DFT results

reaction IrCp(CO)2* + O* → Ir(cyclo[CCHCHCHCH])(CO)2* + OH* on Ir(211) precovered with 7.7 O per nm², cell cross-section 1.82 nm^2 by rev-vdW-DF2 → length of the breaking C-H bond in the transition state 1.33 Å, H-O bond length in the transition state (forming bond) 1.27 Å, imaginary frequency of the transition state (magnitude, rigid slab) 1238 cm⁻¹, Q_ads^TS (Bader, net) -0.43 e, ΔZPE‡ (forward) -0.14 eV
conversion of the adsorbed copper complex Cu(dmap)2 into Cu(CH3N(CH3)CH2C(CH3)O)(dmap)* + H* on Al-terminated θ-CuAl2(001) bearing 5.5 C2H5 per nm², 1.83 nm² cell, dmap: 1-dimethylamino-2-propoxide by rev-vdW-DF2 (remark: the surface itself rearranges; the layer rearranges into a higher form than its reference, and a lower one may exist) → length of the breaking C-H bond in the transition state 2.34 Å, imaginary frequency of the transition state (magnitude, rigid slab) 235 cm⁻¹, Q_ads^TS (Bader, net) -2.74 e, ΔZPE‡ (forward) -0.23 eV